Computed values

chalcopyrite magnesium silicon phosphide (face: (1 0 2)) was studied in a search for surface states (r2SCAN+rVV10), where its computed energy range of the band gap covered by surface states equals 0.60 eV, its computed in-gap extent of occupied surface states above the bulk VBM equals 0.28 eV and its computed in-gap extent of unoccupied surface states below the bulk CBM equals 0.33 eV.
defect chalcopyrite cadmium gallium selenide (face: (1 0 2)) was studied in a search for surface states (r2SCAN+rVV10), where its computed energy range of the band gap covered by surface states equals 0.69 eV, its computed in-gap extent of occupied surface states above the bulk VBM equals 0.69 eV and its computed in-gap extent of unoccupied surface states below the bulk CBM equals 0.00 eV.
Within a search for surface states (r2SCAN), BaTe2O6 (Cmcm) (face: (0 1 0)) is found to have a computed energy range of the band gap covered by surface states of 0.04 eV, a computed in-gap extent of occupied surface states above the bulk VBM of 0.00 eV and a computed in-gap extent of unoccupied surface states below the bulk CBM of 0.04 eV.
BaSi2O5 (Cmce) (face: (0 0 1), atoms: as cut) was studied in a search for surface states (r2SCAN), where its computed energy range of the band gap covered by surface states equals 4.93 eV.
Within a search for surface states (r2SCAN), half-Heusler ScAuSn (F-43m) (remark: may differ on a face or cut of like energy; a narrow gap among heavy atoms, without spin-orbit coupling) is found to have a computed energy range of the band gap covered by surface states of 0.23 eV.
IrSbS (Pca2_1) (face: (1 0 0)) was studied in a search for surface states (r2SCAN), where its computed energy range of the band gap covered by surface states equals 0.91 eV, its computed in-gap extent of occupied surface states above the bulk VBM equals 0.49 eV and its computed in-gap extent of unoccupied surface states below the bulk CBM equals 0.42 eV.
corundum-type Mg4Ta2O9 (P-3c1) (face: (0 0 1), atoms: as cut) was studied in a search for surface states (r2SCAN), where its computed energy range of the band gap covered by surface states equals 3.30 eV, its computed in-gap extent of occupied surface states above the bulk VBM equals 0.06 eV and its computed in-gap extent of unoccupied surface states below the bulk CBM equals 3.23 eV.
Within a search for surface states (r2SCAN), SmAgZnP2 (P2/m) (remark: may differ on a face or cut of like energy; 4f levels left out) is found to have a computed energy range of the band gap covered by surface states of 0.06 eV, a computed in-gap extent of occupied surface states above the bulk VBM of 0.05 eV and a computed in-gap extent of unoccupied surface states below the bulk CBM of 0.01 eV.
Within a search for surface states (r2SCAN), ordered PtSe0.25S0.75 (P-4m2) (face: (1 0 2), atoms: as cut) is found to have a computed energy range of the band gap covered by surface states of 0.23 eV, a computed in-gap extent of occupied surface states above the bulk VBM of 0.23 eV and a computed in-gap extent of unoccupied surface states below the bulk CBM of 0.00 eV.
Within a search for surface states (r2SCAN), La2GaN3 (C2/c) (face: (0 1 0), atoms: as cut) is found to have a computed energy range of the band gap covered by surface states of 1.51 eV, a computed in-gap extent of occupied surface states above the bulk VBM of 0.34 eV and a computed in-gap extent of unoccupied surface states below the bulk CBM of 1.18 eV.
Within a search for surface states (r2SCAN), hafnium tungstate (C2/c) (face: (0 0 1)) (remark: may differ on a face or cut of like energy) is found to have a computed energy range of the band gap covered by surface states of 0.32 eV, a computed in-gap extent of occupied surface states above the bulk VBM of 0.32 eV and a computed in-gap extent of unoccupied surface states below the bulk CBM of 0.00 eV.
Within a search for surface states (r2SCAN), SrYSi4N7 (P6_3mc) (face: (1 1 0), atoms: as cut) is found to have a computed energy range of the band gap covered by surface states of 3.09 eV, a computed in-gap extent of occupied surface states above the bulk VBM of 1.04 eV and a computed in-gap extent of unoccupied surface states below the bulk CBM of 2.05 eV.